Simulation summary

Q: What does r²SCAN give for Ba3Ho2Cu2PtO10 [C2/m]?
A: The non-4f contribution to the total magnetic moment is 0.00 μB per formula unit.

Q: What does r²SCAN give for Nd3MnAlS7 [P63]?
A: The non-4f contribution to the total magnetic moment is 0.00 μB per formula unit.

Task: estimate the r²SCAN result for SmCo9Si2 [No. 141].
Answer: non-4f contribution to the total magnetic moment 12.79 μB per formula unit, magnetisation excluding the 4f contribution 1.01 T and P(E_F) in % without 4f magnetic moments -29

Q: What does r²SCAN give for DyMnCu4P3 [Pnma]?
A: The non-4f contribution to the total magnetic moment is 0.00 μB per formula unit.

Task: estimate the r²SCAN result for Sm3FeAlS7 [P63].
Answer: non-4f contribution to the total magnetic moment 0.00 μB per formula unit

Q: What does r2SCAN+rVV10 give for Rb2Pm2US6 [No. 12]?
A: The non-4f contribution to the total magnetic moment is 0.00 μB per formula unit.

Task: estimate the r2SCAN+U result for Nd3FeO6 [Cmc21].
Answer: non-4f contribution to the total magnetic moment 5 μB per formula unit and magnetisation excluding the 4f contribution 0.39 T

Q: What does r2SCAN+U give for HoMn2O5 [Pbam]?
A: The non-4f contribution to the total magnetic moment is 0.00 μB per formula unit.

Q: What does r²SCAN give for TmCo4B4 [No. 137]?
A: The non-4f contribution to the total magnetic moment is 0.00 μB per formula unit.

Task: estimate the r2SCAN+rVV10 result for Pr7BBr12 [R-3].
Answer: non-4f contribution to the total magnetic moment 2.07 μB per formula unit, magnetisation excluding the 4f contribution 0.037 T and P(E_F) in % without 4f magnetic moments 10

Q: What does r2SCAN+rVV10 give for Tm5Sb3 [P63/mcm]?
A: The non-4f contribution to the total magnetic moment is 0.74 μB per formula unit, the magnetisation excluding the 4f contribution is 0.042 T and the P(E_F) in % without 4f magnetic moments is -7.

Task: estimate the r2SCAN+U result for Ba2PmMoO6 [C2/m].
Answer: non-4f contribution to the total magnetic moment 0.00 μB per formula unit

Q: What does r²SCAN give for TbCoGa [No. 62]?
A: The non-4f contribution to the total magnetic moment is 0.00 μB per formula unit.

Task: estimate the r²SCAN result for Dy2Mn12P7 [No. 174].
Answer: non-4f contribution to the total magnetic moment 0.00 μB per formula unit

Q: What does r²SCAN give for Sr2HoIrO6 [No. 12] (remark: 4f levels left out)?
A: The non-4f contribution to the total magnetic moment is 2 μB per formula unit, the magnetisation excluding the 4f contribution is 0.17 T and the P(E_F) in % without 4f magnetic moments is -100.

Q: What does r²SCAN give for HoMn2 [No. 194]?
A: The non-4f contribution to the total magnetic moment is 0.00 μB per formula unit.

Q: What does r2SCAN+rVV10 give for CsSmMnSe3 [Cmcm]?
A: The non-4f contribution to the total magnetic moment is 0.00 μB per formula unit.

Task: estimate the r2SCAN+rVV10 result for Cs2Pm2PaSe6 [No. 12].
Answer: non-4f contribution to the total magnetic moment 1 μB per formula unit and magnetisation excluding the 4f contribution 0.029 T

Task: estimate the r2SCAN+U result for Sm4Mo4O11 [No. 55].
Answer: non-4f contribution to the total magnetic moment 0.00 μB per formula unit

Q: What does r²SCAN give for PrRh3B [Pm-3m]?
A: The non-4f contribution to the total magnetic moment is 0.62 μB per formula unit, the magnetisation excluding the 4f contribution is 0.094 T and the P(E_F) in % without 4f magnetic moments is -20.

Q: What does r2SCAN+rVV10 give for Rb2Ho2NpSe6 [No. 12]?
A: The non-4f contribution to the total magnetic moment is 0.00 μB per formula unit.

Q: What does r²SCAN give for DyMnGa [No. 189]?
A: The non-4f contribution to the total magnetic moment is 0.00 μB per formula unit.

Q: What does r²SCAN give for Tb12Os5C15 [No. 189]?
A: The non-4f contribution to the total magnetic moment is 1.36 μB per formula unit, the magnetisation excluding the 4f contribution is 0.031 T and the P(E_F) in % without 4f magnetic moments is 7.

Task: estimate the r2SCAN+rVV10 result for Dy6FeSb2 [P-62m].
Answer: non-4f contribution to the total magnetic moment 0.31 μB per formula unit, magnetisation excluding the 4f contribution 0.015 T and P(E_F) in % without 4f magnetic moments -29